DFT results

Crystal, Space group, Theory, Plasma frequency [eV], Fermi-surface rms average of vF [×10⁵ m/s], Lowest Drude plasma frequency [eV], max. plasma freq. [eV], Resistivity–mean free path product along the best axis [×10⁻¹⁶ Ω m²]
Cu2TiTe3, C2/m, r²SCAN, 0.27, 1.73, 0.14, 0.41, 679